Compound, System, Theory, Remark, Adsorption energy (negative if bound) [eV]
C2H4 adsorbed on α-cristobalite SiO2(101) with 2.4 OSiMe3 and 2.4 OH per nm², "coverage 0.61 per nm², intact", r2SCAN+rVV10, not checked against measurements; one of several forms of this termination, -0.33